DFT results

| Compound | Symmetry | System | Theory | Result | experiment |
|---|---|---|---|---|---|
| Co2Al5 | P63/mmc | - | DFT (r2SCAN) | density 4.45 g/cm3; energy relative to the most stable decomposition products -17 meV atom⁻¹; energy of cohesion 4.32 eV/atom; DOS at the Fermi level 0.12 per eV per atom | density 4.329 g/cm³ (X-ray) |
| TmMn2O5 | Pbam | - | r2SCAN+U | density 6.99 g/cm3; energy relative to the most stable decomposition products -31 meV atom⁻¹ | density 6.9 g/cm³ (X-ray) |
| BaYSb | I4/mmm | no spin | DFT (r2SCAN) | density 5.30 g/cm3; energy of cohesion 3.90 eV/atom; DOS at the Fermi level 1.589 per eV per atom | - |
| tetragonal TlInSe₂ | No. 140 | - | r2SCAN+rVV10 | density 7.11 g/cm3; energy relative to the most stable decomposition products -41 meV atom⁻¹; energy of cohesion 3.27 eV/atom | density 7.18 g/cm³ (tetragonal, single crystal, 293 K) |
| ZrNiH₃ | No. 63 | - | DFT (r2SCAN) | density 6.45 g/cm3; energy relative to the most stable decomposition products -99 meV atom⁻¹; energy of cohesion 3.95 eV/atom; DOS at the Fermi level 0.25 per eV per atom | - |
| Ba2CuScO4 | P4/mmm | - | DFT (r2SCAN) | density 5.47 g/cm3; energy relative to the most stable decomposition products -41 meV atom⁻¹; energy of cohesion 5.72 eV/atom | - |
| FeCo4Al | P3m1 | - | DFT (r2SCAN) | density 7.76 g/cm3; energy relative to the most stable decomposition products 35 meV atom⁻¹; energy of cohesion 4.75 eV/atom; DOS at the Fermi level 0.63 per eV per atom | - |
| rock salt SnTe | - | - | r2SCAN+rVV10 | density 6.41 g/cm3; energy relative to the most stable decomposition products -42 meV atom⁻¹; energy of cohesion 3.24 eV/atom | density 6.45 g/cm³ (298 K), cohesive energy 568 kJ/mol (heats of formation) |